LDA+SOC predicts that the (010) surface of PtSeTe in P2<sub>1</sub>/m (film thickness 5.9 Å) has a density of states within about 0.2 eV of the Fermi level of 0.510 states/eV per atom.
DFT (PBEsol) gives ZrRh<sub>5</sub>In<sub>4</sub> in P4/mmm a density of states within about 0.2 eV of the Fermi level of 0.450 states/eV per atom.
r2SCAN meta-GGA predicts that the (10-10) surface of Zr<sub>3</sub>O in R-3c (film thickness 6.5 Å) has a density of states within about 0.2 eV of the Fermi level of 0.658 states/eV per atom.
rev-vdW-DF2 predicts that the (11-20) surface of Hf4C2AsTe in P-6m2 (3.4 Å film) has a density of states within about 0.2 eV of the Fermi level of 0.583 states/eV per atom.
HSE06 hybrid DFT gives the (110) surface of Ta3TiVC5 in I4mm (8.7 Å film) a density of states within about 0.2 eV of the Fermi level of 0.285 states/eV per atom.
AM05 predicts that the (101) surface of TaNb<sub>9</sub> in P4/mmm (film thickness 12.8 Å) has a density of states within about 0.2 eV of the Fermi level of 1.159 states/eV per atom.
DFT (PBEsol) gives the (101) surface of Pd<sub>2</sub>Au<sub>2</sub>Al in I4/mmm (film thickness 8.6 Å) a density of states within about 0.2 eV of the Fermi level of 0.361 states/eV per atom.
vdW-DF3-opt2 predicts that the (010) surface of Ti<sub>2</sub>Ta<sub>4</sub>Nb in P-1 (film thickness 18.3 Å) has a density of states within about 0.2 eV of the Fermi level of 1.484 states/eV per atom.
r²SCAN+SOC predicts that Sc<sub>3</sub>Ga in P6<sub>3</sub>/mmc has a density of states within about 0.2 eV of the Fermi level of 1.621 states/eV per atom.
r2SCAN meta-GGA gives the (110) surface of Ta<sub>5</sub>Rh in P4/mmm (film thickness 4.6 Å) a density of states within about 0.2 eV of the Fermi level of 1.306 states/eV per atom.
HSE06 hybrid DFT predicts that the (100) surface of WFePt<sub>2</sub> in I4/mmm (film thickness 7.5 Å) has a density of states within about 0.2 eV of the Fermi level of 0.400 states/eV per atom, a spin polarisation near the Fermi level of -11.91 % and a largest spin moment on one atom of 3.350 μB.
DFT (PBEsol) predicts that the (100) surface of Gd<sub>2</sub>BiO<sub>2</sub> in I4/mmm (film thickness 5.8 Å) has a density of states within about 0.2 eV of the Fermi level of 0.240 states/eV per atom and a largest spin moment on one atom of 6.829 μB.